{"formula": "monoclinic HfSe3 (hafnium selenide)", "sg": "P2_1/m", "case": "Ce-on-Hf substitution (CeHf), 1 in every 8 substituted", "xc": "HSE06+D3(BJ)", "calculated widest band gap in the vicinity of the Fermi level [eV]": 1.220, "calculated HOMO-LUMO energy gap ΔEHL [eV]": 1.220, "measured": "undoped HfSe3 (ZrSe3 type, P21/m): optical gap = 1.02 eV (diffuse reflectance spectroscopy)"}
{"formula": "tetragonal MnPdNiGa intermetallic", "sg": "I-4m2", "case": "(100) surface, 7.6-Å-thick slab", "xc": "DFT-PBEsol", "surface energy per unit area [J/m^2]": 1.9}